zinc-blende BP in F-43m, Ar_{i} / r²SCAN (remark: the spin is unsure; a lower state may be missing) / unpaired electrons (charge +1) 1 / unpaired electrons (charge 0) 0.0 / local moment on the Ar atom (charge +1, in its PAW sphere) 0.04 μB
cubic ordered In0.25Al0.75P in P-43m, Ti_{In}, an ordered alloy / r²SCAN (remark: the spin is unsure) / unpaired electrons (charge +1) 0.0 / unpaired electrons (charge 0) 1 / unpaired electrons (charge -1) 2 / local moment on the Ti atom (charge 0, in its PAW sphere) 0.85 μB / local moment on the Ti atom (charge -1, in its PAW sphere) 1.46 μB
cubic ordered Mg0.75Cd0.25Te in P-43m, Ti_{Mg}, an ordered alloy / r2SCAN+rVV10 (remark: the spin is unsure) / unpaired electrons (charge +2) 0.0 / unpaired electrons (charge +1) 1 / unpaired electrons (charge 0) 2 / local moment on the Ti atom (charge +1, in its PAW sphere) 0.96 μB / local moment on the Ti atom (charge 0, in its PAW sphere) 1.64 μB
luzonite Ga0.75Al0.25As, Bi substituting for Al, alloy with ordered site occupancies / r²SCAN / unpaired electrons (charge +2) 0.0 / unpaired electrons (charge +1) 1 / unpaired electrons (charge 0) 0.0 / local moment on the Bi atom (charge +1, in its PAW sphere) -0.01 μB
zinc-blende CdTe in F-43m, Nb on Cd's site / r2SCAN+rVV10 (remark: the spin is unsure) / unpaired electrons (charge +2) 1 / unpaired electrons (charge +1) 2 / unpaired electrons (charge 0) 3 / local moment on the Nb atom (charge +2, in its PAW sphere) 0.81 μB / local moment on the Nb atom (charge +1, in its PAW sphere) 1.45 μB / local moment on the Nb atom (charge 0, in its PAW sphere) 1.89 μB
tetragonal ordered Ga0.5Al0.5Sb in P-4m2, Re_{Ga}, an ordered alloy / r2SCAN+rVV10 (remark: the spin is unsure) / unpaired electrons (charge +1) 1 / unpaired electrons (charge 0) 0.0 / local moment on the Re atom (charge +1, in its PAW sphere) 0.83 μB
MgAl2O4 spinel in Fd-3m, interstitial Ta / r²SCAN (remark: the spin is unsure; a lower state may be missing) / unpaired electrons (charge -1) 0.0 / local moment on the Ta atom (charge +4, in its PAW sphere) 0.69 μB / local moment on the Ta atom (charge +3, in its PAW sphere) 1.36 μB / local moment on the Ta atom (charge +2, in its PAW sphere) 1.96 μB / local moment on the Ta atom (charge +1, in its PAW sphere) 1.20 μB / local moment on the Ta atom (charge 0, in its PAW sphere) 0.56 μB
Al7BN8 in Cm, interstitial Si, an ordered alloy / r²SCAN (remark: the spin is unsure; a lower state may be missing; the guest may have taken a host atom's site) / unpaired electrons (charge +4) 0.0